DFT (r2SCAN) run on Na2Hg3S4 (space group Pbca) finished: formation energy = -0.6 eV per atom
DFT (r2SCAN) run on MnFe3Al4 (space group P4/mmm) finished: formation energy = -0.3 eV per atom
DFT (r2SCAN) run on Ba4Sr3Mg (space group P4/mmm) finished: formation energy = 0.0 eV per atom
DFT (r2SCAN) run on LaNi2Ge (space group R-3m) finished: formation energy = -0.6 eV per atom
DFT (r2SCAN) run on Rb2HfMoN4 (space group I-4) finished: formation energy = -0.9 eV per atom
DFT (r2SCAN) run on SrMg9Ga2 (space group I41/amd) finished: formation energy = -0.1 eV per atom
DFT (r2SCAN) run on VGeSb (space group P4/nmm) finished: formation energy = -0.2 eV per atom
DFT (r2SCAN) run on Y4PSe2S (space group P2/m) finished: formation energy = -2.1 eV per atom
r²SCAN+rVV10 run on RbSrBiBr6 (space group P-31c) finished: formation energy = -1.6 eV per atom
r²SCAN+U run on FrLiWO4 (space group I-4) finished: formation energy = -2.3 eV per atom
DFT (r2SCAN) run on MgGa2Al6 (space group C2/m) finished: formation energy = 0.0 eV per atom
DFT (r2SCAN) run on MnCu4Ga (space group Cmmm) finished: formation energy = -0.1 eV per atom
DFT (r2SCAN) run on Rb2Rh(IO3)6 (space group R-3) finished: formation energy = -0.6 eV per atom
DFT (r2SCAN) run on MgSi (space group P-1) finished: formation energy = 0.0 eV per atom
r²SCAN+rVV10 run on Fr2SnCl6 (space group Fm-3m) finished: formation energy = -1.9 eV per atom
DFT (r2SCAN) run on Y4AgSe2S (space group P2/m) finished: formation energy = -1.6 eV per atom
r²SCAN+rVV10 run on Ba3Pb2Cl10 (space group R-3m) finished: formation energy = -2.4 eV per atom
r²SCAN+rVV10 run on C9H9ClO3 (space group P21) finished: formation energy = -0.3 eV per atom
r²SCAN+U run on Ba6Y2Fe4O15 (space group P2/c) finished: formation energy = -2.8 eV per atom
DFT (r2SCAN) run on Sc8Zn2In (space group C2/m) finished: formation energy = -0.3 eV per atom
r²SCAN+U run on Fe11InO16 (space group Cmcm) finished: formation energy = -1.7 eV per atom
r²SCAN+rVV10 run on Cs6Au3H2Cl (space group C2/m) finished: formation energy = -0.6 eV per atom
DFT (r2SCAN) run on In6GaSn2 (space group C2/m) finished: formation energy = 0.1 eV per atom
DFT (r2SCAN) run on Zr2RuGa3 (space group P63/mmc) finished: formation energy = -0.6 eV per atom